Calculated properties

Calculations on TiMo (Pm-3m) with DFT (LDA) (remark: doubtful: it includes the strain energy of another functional's geometry) yield a ΔE relative to Cmmm of 40.17 meV/atom.
With MACE-MPA-0 (machine-learned potential), we obtain for IrPt (R-3m) a ΔE relative to Cmmm of -137.4 meV/atom.